Calculated properties

Compound	Symmetry	Functional	V/N [Å^3/atom]
Pb2Si	Imm2	r2SCAN	33.5